crystal  space group  theory  remark  configurational energy (Imma ordering taken as zero) [meV atom⁻¹]
TiMoN  Fdd2  optB86b-vdW  doubtful: it includes the strain energy of another functional's geometry  0.115